Computed values

When hexagonal MoIr5 in P-62m, No. 189 is calculated with r2SCAN, the Re ε_r at 633 nm wavelength is -6.3 and the Im(ε) at 633 nm is 44.
We ran r2SCAN on hexagonal Ta4Cu3 in P6/mmm, No. 191 and found that its Re ε_r at 633 nm wavelength is -1.9 and its Im(ε) at 633 nm is 17.
We ran r2SCAN on hexagonal Y2Co2Te in P63/mmc, No. 194 and found that its Re ε_r at 633 nm wavelength is 9.0 and its Im(ε) at 633 nm is 15.
We ran r2SCAN on hexagonal Ti3PtC2 in P63/mmc, No. 194 and found that its Re ε_r at 633 nm wavelength is 2.0 and its Im(ε) at 633 nm is 25.
We ran r2SCAN on hexagonal SrPd3Pt2 in P6/mmm, No. 191 and found that its Re ε_r at 633 nm wavelength is -7.3 and its Im(ε) at 633 nm is 19.
We ran r2SCAN on Sr2Pd3Si2 in C2/m and found that its Re ε_r at 633 nm wavelength is -1.5 and its Im(ε) at 633 nm is 10.
We ran r2SCAN on Sc5PdPt4 in P4/mmm and found that its Re ε_r at 633 nm wavelength is -5.7 and its Im(ε) at 633 nm is 6.9.
When tetragonal Ba2PdPt3Zn4 in P-4m2, No. 115 is calculated with r2SCAN, the Re ε_r at 633 nm wavelength is -6.7 and the Im(ε) at 633 nm is 15.